| crystal | system | method | remark | total in-plane IR intensity per cell (both components added) [km/mol] |
|---|---|---|---|---|
| otherwise H-covered Si(001)-2×1, with its top layer of Ge | band of the symmetric Ge-B stretch of BH2 bonded to two Ge (one mode per cell) at the reacting site after the step B2H6(g) → BH3* + BH3(g) (at the two atoms of one dimer (bare Ge and bare Ge)), 2.4 nm² cell | PBEsol | not checked against measurements; the product may have lower forms; rough, from few k-points | 0.5 |
| (101) surface of α-cristobalite SiO2 with 4.9 Q³ silanols/nm² | band of the torsion of OH bonded to Si (one mode per cell) at the reacting site after the step O-H* + HfBr4 → O-HfBr3* + HBr, 1.6 nm² cell | PBEsol | not checked against measurements; the product may have lower forms; rough, from few k-points | 99 |